Simulation summary

(10-11) IrRhPd surface in P-3m1, 9.2-Å-thick slab; r2SCAN meta-GGA; average nearest-neighbor distance 2.657 Å; film thickness t from the outermost nuclear positions 8.866 Å; shortest nearest-neighbor distance 2.608 Å